First-principles data

Compound; Space group; Case; Theory; Theoretical energy band gap [eV]
Ti7Cr6; R-3m; (10-11) surface, 12.3 Å film; hybrid DFT (HSE06); 0.00
MnTa2S6; C2/m; sheet, 2 layers; HSEsol; 0.00
Pd6Ge2S(10-10) surface; P-62m; 17.9 Å film; hybrid DFT (HSE06); 0.00
HgZnGe2P3As; P1; -; hybrid DFT (HSE06); 1.36